Task: estimate the DFT (r2SCAN) result for V2Al2B (space group Amm2).
Answer: ρ 4.165 g/cc, mean NN distance 2.291 Å, a-axis length 2.994 Å, b lattice parameter 3.073 Å, unit cell dimension c 28.88 Å and average distance between B and its 2 nearest neighbours 2.176 Å

Task: estimate the DFT (r2SCAN) result for SnZn3S4 (space group P-43m).
Answer: ρ 4.044 g/cc, mean NN distance 2.421 Å, a-axis length 5.667 Å and average distance between Zn and its 4 nearest neighbours 2.379 Å

Task: estimate the DFT (r2SCAN) result for Ti3Fe2Ru4Si3 (space group Imm2).
Answer: ρ 8.140 g/cc, mean NN distance 2.512 Å, a-axis length 4.151 Å, b lattice parameter 12.45 Å, unit cell dimension c 5.874 Å and average distance between Fe and its 8 nearest neighbours 2.529 Å

Task: estimate the DFT (r2SCAN) result for FeCo2Ni5 (space group Cmmm).
Answer: ρ 9.016 g/cc, mean NN distance 2.450 Å, a-axis length 6.952 Å, b lattice parameter 7.153 Å, unit cell dimension c 3.461 Å and average distance between Co and its 12 nearest neighbours 2.478 Å

Q: What does HSE06+D3 give for Ti2PtS4Se2 (space group Cm)?
A: The ρ is 5.273 g/cc, the mean NN distance is 2.376 Å, the a-axis length is 17.58 Å, the b lattice parameter is 3.486 Å, the unit cell dimension c is 5.931 Å and the lattice parameter β (conventional cell) is 91.04 °.

Q: What does DFT (PBEsol) give for BaSr3TiCoO8 (space group Amm2)?
A: The ρ is 5.712 g/cc, the mean NN distance is 2.095 Å, the a-axis length is 5.411 Å, the b lattice parameter is 5.398 Å, the unit cell dimension c is 12.64 Å and the average distance between Sr and its 9 nearest neighbours is 2.648 Å.

Task: estimate the DFT (r2SCAN) result for Ta5MoPt10 (space group Immm).
Answer: ρ 19.40 g/cc, mean NN distance 2.767 Å, a-axis length 7.863 Å, b lattice parameter 7.925 Å, unit cell dimension c 8.109 Å and average distance between Mo and its 12 nearest neighbours 2.796 Å

Q: What does DFT (PBEsol) give for TaNbFe6 (space group P4/mmm)?
A: The ρ is 10.62 g/cc, the mean NN distance is 2.561 Å, the average distance between Nb and its 12 nearest neighbours is 2.562 Å and the average distance between Ta and its 12 nearest neighbours is 2.563 Å.

Q: What does DFT (r2SCAN) give for Ba2Sn3PbTe6 (space group Cm)?
A: The ρ is 6.049 g/cc, the mean NN distance is 3.257 Å, the a-axis length is 24.53 Å, the b lattice parameter is 4.685 Å, the unit cell dimension c is 8.120 Å and the lattice parameter β (conventional cell) is 109.3 °.

Q: What does DFT (r2SCAN) give for Hf6MnVN2 (space group Amm2)?
A: The ρ is 12.05 g/cc, the mean NN distance is 2.371 Å, the a-axis length is 8.831 Å, the b lattice parameter is 3.238 Å, the unit cell dimension c is 11.61 Å and the average distance between Mn and its 8 nearest neighbours is 2.866 Å.

Q: What does r2SCAN+rVV10 give for Tl2SnF2Br2Cl2 (space group C2/m)?
A: The ρ is 5.731 g/cc, the mean NN distance is 2.432 Å, the a-axis length is 9.046 Å, the b lattice parameter is 9.801 Å, the unit cell dimension c is 6.803 Å and the lattice parameter β (conventional cell) is 130.1 °.

Q: What does DFT (r2SCAN) give for KAg3ZrSe2S2 (space group Cmm2)?
A: The ρ is 4.465 g/cc, the mean NN distance is 2.570 Å, the a-axis length is 8.384 Å, the b lattice parameter is 9.558 Å, the unit cell dimension c is 6.274 Å and the average distance between Se and its 5 nearest neighbours is 2.799 Å.

Task: estimate the DFT (r2SCAN) result for Ca6Cu14MgZn2Ag (space group R3m).
Answer: ρ 5.763 g/cc, mean NN distance 2.665 Å, a-axis length 5.241 Å, unit cell dimension c 50.63 Å, average distance between Mg and its 12 nearest neighbours 2.854 Å and average distance between Ag and its 12 nearest neighbours 2.851 Å

Task: estimate the DFT (r2SCAN) result for RbYTlInI6 (space group R3).
Answer: ρ 4.296 g/cc, mean NN distance 3.187 Å, a-axis length 8.638 Å, average distance between In and its 6 nearest neighbours 3.483 Å and average distance between Tl and its 6 nearest neighbours 3.532 Å

Task: estimate the DFT (r2SCAN) result for Hf5ZrCoIn2 (space group Amm2).
Answer: ρ 11.30 g/cc, mean NN distance 2.800 Å, a-axis length 3.351 Å, b lattice parameter 13.89 Å, unit cell dimension c 8.032 Å and average distance between Zr and its 2 nearest neighbours 2.569 Å

Task: estimate the DFT (r2SCAN) result for TiRuIr2O8 (space group Imm2).
Answer: ρ 8.664 g/cc, mean NN distance 1.953 Å, a-axis length 6.383 Å, b lattice parameter 6.425 Å, unit cell dimension c 6.181 Å and average distance between Ru and its 6 nearest neighbours 1.969 Å